formula & case & functional & remark & result \\
\hline
low-density non-crystalline InGaZnO$_{4}$ (mass density 5.53 g/cm³) & Zn atom (neighbours O at 1.88 and 1.98 Å; H at 1.60 Å; nearest metal In at 2.74 Å; 1.6 Å from the defect) at an O vacancy holding one H (charge 0; as H on metal; the missing O was bonded to 2 In, 1 Ga and 1 Zn; nearest metals Zn at 1.6 Å, In at 2.1 Å, In at 2.7 Å, Ga at 3.2 Å and Zn at 3.5 Å) & HSE06 on r2SCAN geometries & a learned potential made the glass; this form is never the stable one in HSE06 & net s spin on the atom (in its PAW sphere) -0.011 electrons; net p spin on the atom (in its PAW sphere) 0.022 electrons; net d spin on the atom (in its PAW sphere) 0.042 electrons \\
amorphous mixed oxide of indium, gallium and zinc in the atomic proportions 5:1:6 & O atom (neighbours Ga at 1.82 Å (which has 3 O), Zn at 1.94 Å (4 O), Zn at 1.96 Å (4 O); 3.13 Å from the defect) at an O vacancy holding one H (charge 0; as H on metal; the missing O was bonded to 3 In and 1 Ga; nearest metals In at 2.2 Å, Ga at 2.5 Å, In at 2.7 Å, In at 2.9 Å and Zn at 3.4 Å) & LAK on r2SCAN geometries & a learned potential made the glass; it may ionize in a larger cell; this form is never the stable one in HSE06 & net s spin on the atom (in its PAW sphere) 0.008 electrons; net p spin on the atom (in its PAW sphere) 0.069 electrons \\
amorphous Ga-Zn mixed oxide with a molar Ga-to-Zn ratio of 1:5 & Zn atom (neighbours O at 1.94, 1.94 and 2.02 Å; nearest metal Zn at 2.72 Å; 1.81 Å from the defect) with the most spin in its sphere at an O vacancy (charge +1; the missing O was bonded to 4 Zn; nearest metals Zn at 1.8 Å, Zn at 2.0 Å, Zn at 2.2 Å, Zn at 2.7 Å and Zn at 3.6 Å) & HSE06 on r2SCAN geometries & a learned potential made the glass; this form is never the stable one in HSE06 & net s spin on the atom (in its PAW sphere) 0.052 electrons; net p spin on the atom (in its PAW sphere) 0.056 electrons; net d spin on the atom (in its PAW sphere) 0.004 electrons \\
amorphous mixed oxide of indium, gallium and zinc in the atomic proportions 3:2:1 & H atom (neighbours Zn at 1.74 Å (which has 3 O), Ga at 1.76 Å (4 O); nearest O at 2.54 and 2.63 Å) at an O vacancy holding one H (charge 0; as H on metal; the missing O was bonded to 1 In, 1 Ga and 1 Zn; nearest metals Ga at 1.9 Å, In at 2.0 Å, Zn at 2.3 Å, In at 2.8 Å and Ga at 3.0 Å) & LAK on r2SCAN geometries & a learned potential made the glass; it may ionize in a larger cell; this form is never the stable one in HSE06 & net s spin on the atom (in its PAW sphere) 0.011 electrons \\
amorphous In-Ga mixed oxide with a molar In-to-Ga ratio of 1:5 & In atom (neighbours O at 2.06, 2.11, 2.14, 2.14, 2.41 and 2.52 Å; nearest metal Ga at 2.92 Å; 3.45 Å from the defect) at interstitial H (charge 0; as H on metal; nearest metals Ga at 2.2 Å, Ga at 2.9 Å, In at 3.1 Å, Ga at 3.3 Å and Ga at 3.3 Å) & HSE06 on r2SCAN geometries & a learned potential made the glass; the structure isn't a minimum in HSE06; this form is never the stable one in HSE06 & net s spin on the atom (in its PAW sphere) 0.000 electrons; net p spin on the atom (in its PAW sphere) 0.000 electrons; net d spin on the atom (in its PAW sphere) 0.000 electrons \\
amorphous Ga-Zn mixed oxide with a molar Ga-to-Zn ratio of 1:2 & O atom (neighbours Zn at 1.92 Å (which has 4 O), Zn at 1.96 Å (5 O), Zn at 1.97 Å (4 O), Ga at 2.21 Å (4 O); 2.95 Å from the defect) at an O vacancy (charge +1; the missing O was bonded to 1 Ga and 2 Zn; nearest metals Ga at 1.7 Å, Zn at 1.9 Å, Zn at 2.3 Å, Ga at 3.0 Å and Ga at 3.5 Å) & LAK on r2SCAN geometries & a learned potential made the glass; this form is never the stable one in HSE06 & net s spin on the atom (in its PAW sphere) 0.006 electrons; net p spin on the atom (in its PAW sphere) 0.058 electrons \\
amorphous In-Zn oxide (In:Zn = 1:2) & O atom (neighbours Zn at 1.93 Å (which has 5 O), Zn at 2.00 Å (4 O), Zn at 2.03 Å (4 O), In at 2.18 Å (4 O); 3.02 Å from the defect) at an O vacancy (charge +1; the missing O was bonded to 1 In and 2 Zn; nearest metals Zn at 1.9 Å, In at 2.0 Å, Zn at 2.9 Å, Zn at 3.3 Å and Zn at 3.4 Å) & HSE06 on r2SCAN geometries & a learned potential made the glass; it may ionize in a larger cell; this form is never the stable one in HSE06 & net s spin on the atom (in its PAW sphere) 0.008 electrons; net p spin on the atom (in its PAW sphere) 0.067 electrons \\
amorphous Ga-Zn mixed oxide with a molar Ga-to-Zn ratio of 1:1 & O atom (neighbours Ga at 1.92 Å (which has 3 O), Zn at 1.97 Å (4 O), Zn at 2.04 Å (4 O), Zn at 2.08 Å (4 O); 3.25 Å from the defect) at an O vacancy holding one H (charge 0; as H on metal; the missing O was bonded to 2 Ga and 2 Zn; nearest metals Ga at 1.8 Å, Ga at 1.8 Å, Zn at 2.3 Å, Zn at 2.3 Å and Zn at 3.5 Å) & HSE06 on r2SCAN geometries & a learned potential made the glass; this form is never the stable one in HSE06 & net s spin on the atom (in its PAW sphere) 0.012 electrons; net p spin on the atom (in its PAW sphere) 0.066 electrons \\